Pd2B (101)/hexagonal GaN (11-20) interface / r2SCAN+rVV10 with HSE06 band edges (remark: this method failed a lab check: a barrier's change between two metals on one substrate) / Schottky barrier height for electrons 1.37 eV / Schottky barrier height for holes 1.83 eV
β-(AlxGa1−x)2O3 (x = 0.375)/β-(AlxIn1−x)2O3 (x = 0.75) heterojunction on a (010) β-Ga2O3 substrate / a dielectric-dependent hybrid+SOC (remark: this method failed a lab check: barrier for holes) / valence band step from β-Al1.5In0.5O3 to β-Al0.75Ga1.25O3 0.255 eV
Pnma TiSi(110) on F-43m TiCoSb(110) / r2SCAN+rVV10 / shortest interatomic distance across the interface 2.22 Å / interfacial dipole energy 0.07 eV
YS/ZnO (10-10) / r²SCAN / interfacial energy -2.76 J/m2
GaN with an amorphous Hf0.5In0.5O1.5N0.17 overlayer / r2SCAN with hybrid band edges (remark: a learned potential made the glass; this method failed a lab check: barrier for electrons) / electron barrier height -0.337 eV
ScGa on Si(001) / r²SCAN / interfacial energy -0.44 J/m2
film of CuGaSe2 (110) on BeTe (110) / r2SCAN+rVV10 / work of separation (WoS) 1.16 J/m2 / shortest interatomic distance across the interface 2.21 Å / dipole at the interface 0.06 eV
Pm-3m TiTc(100) on P4/nmm TaMoN(001) / r2SCAN+rVV10 / work of interfacial separation 4.53 J/m2 / shortest interatomic distance across the interface 2.08 Å / contact potential difference Φ(TiTc) − Φ(TaMoN) 1.37 eV
film of Rh (110) on SnSe2 (0001) / r2SCAN+rVV10 / shortest interatomic distance across the interface 2.34 Å / interfacial dipole energy -0.77 eV
cubic LaAlO3 (100) with a CaWO4 (001) overlayer / r2SCAN+rVV10 with HSE06 band edges / valence band step from LaAlO3 to CaWO4 -1.25 eV / conduction band step from LaAlO3 to CaWO4 -0.53 eV
Ir (111) on top of Mo-ended CuAl2-structured Mo2B (001) / r2SCAN+rVV10 (remark: this method failed its lab check) / work of separation (WoS) 5.92 J/m2 / W_adh (upper limit 2 × metal surface energy) 5.81 J/m2 / wetting angle θ 0 deg
WSe2 on CdI2 / HSE06 with r2SCAN's spin-orbit shift / theoretical band gap of CdI2 3.116 eV / theoretical band gap of WSe2 1.720 eV
amorphous HfSiO4/Zr3Os interface / r²SCAN (remark: a learned potential made the glass; this method failed a lab check: effective work function on HfO₂) / EWF 3.984 eV
AgGaTe2 (110) with a BaHBr (001) overlayer / r2SCAN+rVV10 with HSE06 band edges / valence band step from AgGaTe2 to BaHBr -1.30 eV / conduction band step from AgGaTe2 to BaHBr 1.72 eV
film of CuAl2 (110) on TaGe2 (0001) / r2SCAN+rVV10 / work of interfacial separation 2.87 J/m2 / shortest interatomic distance across the interface 2.64 Å / contact potential difference Φ(CuAl2) − Φ(TaGe2) 0.07 eV
CuCrO2 (1-102) with a SrSnO3 (010) overlayer / r2SCAN+rVV10 with HSE06 band edges / valence band step from CuCrO2 to SrSnO3 -1.89 eV / conduction band step from CuCrO2 to SrSnO3 -1.58 eV
film of Au (100) on NdSF (001) / r2SCAN+rVV10 / shortest interatomic distance across the interface 2.50 Å / interfacial dipole energy 0.16 eV
palladium substitution for nickel at the NiSi(101)/Si(111) interface, 1.95×10¹⁴ per cm² / r²SCAN (remark: a nearly equal site gives another shift; an idealized interface; this method failed its lab check) / segregation energy from bulk NiSi -0.17 eV / change in electron barrier height upon doping -0.02 eV
LiOH (001) with a Ca3VN3 (100) overlayer / r2SCAN+rVV10 with HSE06 band edges / valence band step from LiOH to Ca3VN3 3.95 eV / conduction band step from LiOH to Ca3VN3 -0.33 eV
Rh(001) on LaScO3(001) (orthorhombic perovskite structure) / r2SCAN+rVV10 with HSE06 band edges / Schottky barrier height for electrons 2.72 eV
KI (100) with a CsHgF3 (100) overlayer / r2SCAN+rVV10 with HSE06 band edges / valence band step from KI to CsHgF3 -0.47 eV / conduction band step from KI to CsHgF3 -2.85 eV
Ta2Si/Si (111), with Te segregated at the interface / r2SCAN with HSE06 band edges (remark: this method failed its lab check) / Schottky barrier height for electrons 0.36 eV / Schottky barrier height for holes 0.76 eV
2D heterostructure ZrSe2/WSe2 / r2SCAN+rVV10 with HSE06 band edges / conduction band step from WSe2 to ZrSe2 -1.356 eV
YRh5 on SiGe(001) / r2SCAN with HSE06 band edges (remark: this method failed its lab check) / Schottky barrier height for electrons 0.73 eV / Schottky barrier height for holes 0.30 eV
FeNi (100)/GaSb (110) interface / r2SCAN+rVV10 with HSE06 band edges (remark: this method failed a lab check: a barrier's change between two metals on one substrate) / Schottky barrier height for electrons 0.50 eV / Schottky barrier height for holes 0.12 eV
interfacial Zn occupying Al or Ga lattice sites in the AlN/GaN(0001) heterostructure, 2.85×10¹⁴ per cm² / HSE06 / segregation energy from bulk GaN -0.04 eV / segregation energy from bulk AlN -0.19 eV / solute energy within AlN referenced to that within GaN 0.14 eV
amorphous HfO2/crystalline Mo3Hf interface, interfacial oxygen 2 nm⁻² / r2SCAN with HSE06 band edges (remark: a learned potential made the glass; doubtful) / Schottky barrier height for holes 4.019 eV
AlAs1−xSbx (x = 0.25)/Si1−xGex (x = 0.875) heterojunction on a (110) GaAs substrate / HSE06+SOC / valence band step from Si0.125Ge0.875 to AlAs0.75Sb0.25 -0.671 eV / theoretical band gap of AlAs0.75Sb0.25 1.263 eV / theoretical band gap of Si0.125Ge0.875 0.764 eV
GaN with an amorphous La0.8Al0.2O1.29N0.14 overlayer / r2SCAN with hybrid band edges (remark: a learned potential made the glass; this method failed a lab check: barrier for electrons) / electron barrier height 1.671 eV
amorphous HfSiO4/crystalline NbN interface, interfacial oxygen 4.5 nm⁻² / r2SCAN with HSE06 band edges (remark: a learned potential made the glass; doubtful) / Schottky barrier height for holes 3.505 eV
amorphous Si0.8Tm0.2O1.9 on Si / r²SCAN (remark: a learned potential made the glass; this method failed its lab check) / density of the dielectric 3.368 g/cm³ / optical dielectric constant of the insulator 2.357
film of GeSe (001) on MoO3 (100) / r2SCAN+rVV10 / work of interfacial separation 0.33 J/m2 / shortest interatomic distance across the interface 2.73 Å / interfacial dipole energy -1.64 eV